First-principles data

Crystal  Symmetry  Method  Result
C14H12BrNO  P-1  r2SCAN+rVV10  n(N 2p) per atom summed over filled states 3.7; band center ε_2p − E_VBM of occupied N states -5.58 eV; n(Br 4p) per atom summed over filled states 5.0; band center ε_4p − E_VBM of occupied Br states -3.07 eV
Zn₂AlSb(OH)₁₂  P-3, trigonal  r2SCAN+rVV10  n(Zn 3d) per atom summed over filled states 10; band center ε_3d − E_VBM of occupied Zn states -3.87 eV; n(Al 3p) per atom summed over filled states 0.7; band center ε_3p − E_VBM of occupied Al states -4.83 eV; n(Sb 5s) per atom summed over filled states 0.7; band center ε_5s − E_VBM of occupied Sb states -9.59 eV